| Compound | Space group | Functional | Result |
|---|---|---|---|
| HfSn(PO4)2 | C2/m | r2SCAN meta-GGA | per-atom electron population of the occupied P(3p) states 1.0; mean energy of the filled phosphorus 3p states measured from the valence band edge -5.65 eV; per-atom electron population of the occupied O(2p) states 5.0; mean energy of the filled oxygen 2p states measured from the valence band edge -3.42 eV |
| Ba4Rh3ZrO12 | R-3m | r2SCAN meta-GGA | per-atom electron population of the occupied Ba(5p) states 5.9; centroid of the occupied Ba 5p PDOS (E_F = 0) -11.59 eV; per-atom electron population of the occupied Rh(4d) states 7.0; centroid of the occupied Rh 4d PDOS (E_F = 0) -3.74 eV; per-atom electron population of the occupied Zr(4d) states 1.9; centroid of the occupied Zr 4d PDOS (E_F = 0) -3.95 eV |
| Ta2RhIrSn2 | Pm | r2SCAN meta-GGA | per-atom electron population of the occupied Sn(5s) states 1.3; mean energy of the filled tin 5s states measured from the valence band edge -7.73 eV; per-atom electron population of the occupied Sn(5p) states 3.0; mean energy of the filled tin 5p states measured from the valence band edge -2.81 eV |
| Ta2Se3S6 | P-1 | r2SCAN+rVV10 | per-atom electron population of the occupied Ta(5d) states 3.6; per-atom electron population of the occupied Se(4p) states 4.0; mean energy of the filled selenium 4p states measured from the valence band edge -3.05 eV; per-atom electron population of the occupied S(3p) states 4.4; mean energy of the filled sulfur 3p states measured from the valence band edge -2.95 eV |
| ErCl3 | C2/m | r2SCAN+rVV10 | per-atom electron population of the occupied Er(5d) states 1.7; per-atom electron population of the occupied Cl(3p) states 5.4; mean energy of the filled chlorine 3p states measured from the valence band edge -1.23 eV |
| Cs5Se3 | I4/m | r2SCAN+rVV10 | per-atom electron population of the occupied Cs(5p) states 6.0; mean energy of the filled cesium 5p states measured from the valence band edge -8.64 eV; per-atom electron population of the occupied Se(4p) states 5.2; mean energy of the filled selenium 4p states measured from the valence band edge -0.73 eV |
| SrRh2Sb2 | C2/m | r2SCAN meta-GGA | per-atom electron population of the occupied Rh(4d) states 8.6; centroid of the occupied Rh 4d PDOS (E_F = 0) -2.45 eV; per-atom electron population of the occupied Sb(5s) states 1.6; centroid of the occupied Sb 5s PDOS (E_F = 0) -9.97 eV; per-atom electron population of the occupied Sb(5p) states 3.5; centroid of the occupied Sb 5p PDOS (E_F = 0) -3.64 eV |
| RhPtZnAl | F-43m | r2SCAN meta-GGA | per-atom electron population of the occupied Rh(4d) states 8.6; centroid of the occupied Rh 4d PDOS (E_F = 0) -3.07 eV; per-atom electron population of the occupied Pt(5d) states 9.1; centroid of the occupied Pt 5d PDOS (E_F = 0) -4.49 eV; per-atom electron population of the occupied Zn(3d) states 10; centroid of the occupied Zn 3d PDOS (E_F = 0) -7.91 eV |
| C4H6ClLiO6 | P-1 | r2SCAN+rVV10 | per-atom electron population of the occupied H(1s) states 0.7; mean energy of the filled hydrogen 1s states measured from the valence band edge -4.15 eV; per-atom electron population of the occupied C(2p) states 2.7; mean energy of the filled carbon 2p states measured from the valence band edge -3.83 eV; per-atom electron population of the occupied O(2p) states 4.7; mean energy of the filled oxygen 2p states measured from the valence band edge -2.81 eV |
| Fe8Ge2B3 | Pmmn | r2SCAN meta-GGA | per-atom electron population of the occupied B(2p) states 2.8; centroid of the occupied B 2p PDOS (E_F = 0) -5.31 eV |
| SrMgZn2Ga | I4mm | r2SCAN meta-GGA | per-atom electron population of the occupied Zn(3d) states 10; centroid of the occupied Zn 3d PDOS (E_F = 0) -7.34 eV; per-atom electron population of the occupied Ga(4s) states 1.6; centroid of the occupied Ga 4s PDOS (E_F = 0) -6.25 eV; per-atom electron population of the occupied Ga(4p) states 3.6; centroid of the occupied Ga 4p PDOS (E_F = 0) -2.12 eV |
| Sc3Mg2Cu2 | Cmmm | r2SCAN meta-GGA | per-atom electron population of the occupied Sc(3d) states 2.0; centroid of the occupied Sc 3d PDOS (E_F = 0) -1.35 eV; per-atom electron population of the occupied Cu(3d) states 9.7; centroid of the occupied Cu 3d PDOS (E_F = 0) -3.50 eV |
| CuSO3 | C2/m | r2SCAN+rVV10 | per-atom electron population of the occupied Cu(3d) states 9.3; mean energy of the filled copper 3d states measured from the valence band edge -2.43 eV; per-atom electron population of the occupied S(3p) states 2.1; mean energy of the filled sulfur 3p states measured from the valence band edge -5.81 eV; per-atom electron population of the occupied O(2p) states 4.9; mean energy of the filled oxygen 2p states measured from the valence band edge -4.46 eV |
| La2SnAs4 | P-4m2 | r2SCAN+rVV10 | per-atom electron population of the occupied La(5d) states 2.1; per-atom electron population of the occupied La(4f) states 0.2; centroid of the occupied La 4f PDOS (E_F = 0) -2.06 eV; per-atom electron population of the occupied Sn(5s) states 1.6; centroid of the occupied Sn 5s PDOS (E_F = 0) -7.02 eV; per-atom electron population of the occupied Sn(5p) states 2.1 |
| ScMgAg4 | C2/m | r2SCAN meta-GGA | per-atom electron population of the occupied Sc(3d) states 1.9; centroid of the occupied Sc 3d PDOS (E_F = 0) -1.88 eV; per-atom electron population of the occupied Ag(4d) states 9.8; centroid of the occupied Ag 4d PDOS (E_F = 0) -5.12 eV |
| KBaScF6 | P-31c | r2SCAN meta-GGA | per-atom electron population of the occupied K(3p) states 6.0; mean energy of the filled potassium 3p states measured from the valence band edge -9.08 eV; per-atom electron population of the occupied Ba(5p) states 5.9; mean energy of the filled barium 5p states measured from the valence band edge -8.35 eV; per-atom electron population of the occupied Sc(3d) states 1.0; mean energy of the filled scandium 3d states measured from the valence band edge -1.56 eV |